## amorphous InGaZnO4 cooled from the melt at 270 K/ps, O atom (neighbours Ga at 1.84 Å (which has 4 O), Zn at 1.96 Å (4 O), In at 2.15 Å (4 O); 2.68 Å from the defect) at an O vacancy (charge +1; the missing O was bonded to 2 In and 1 Ga; nearest metals In at 1.1 Å, In at 2.4 Å, Ga at 2.9 Å, Ga at 3.3 Å and Zn at 3.7 Å)
HSE06 on r2SCAN geometries results
remark: not checked against measurements; a learned potential made the glass; the structure isn't a minimum in HSE06; this form is never the stable one in HSE06
¹⁷O isotropic hfcc: -81.0 MHz
smallest-magnitude principal component of the oxygen-17 hyperfine interaction: -68.0 MHz
¹⁷O hyperfine principal value (intermediate in magnitude): -69.0 MHz
oxygen-17 principal hyperfine parameter A of largest magnitude: -106 MHz